{"compound": "single copper atom on the (0001) face of rhenium", "method": "r2SCAN+rVV10", "nearest Re neighbor distance in the transition-state geometry of the most favorable hop [angstrom]": 2.47, "elevation above the unadsorbed surface's outermost atom at the activated state of the easiest hop [angstrom]": 2.03, "q_Bader(TS), lowest-barrier hop [e]": 0.00, "absolute value of the Hirshfeld-projected spin moment on the adatom, easiest-hop TS [μ_B]": 0.00}